Calculated properties

rev-vdW-DF2 predicts that the reaction Ir(CH2CHCH2)(CH2CCH2)* → Ir(CH2CHCH2)* + CH2CCH2* on Ir(111) has a Ir-C distance in the transition state (breaking bond) of 2.82 Å, a magnitude of the transition state's imaginary frequency (rigid slab) of 59 cm-1, a net Bader charge on the adsorbate in the transition state of -0.06 e and a zero-point correction to the forward barrier of -0.03 eV.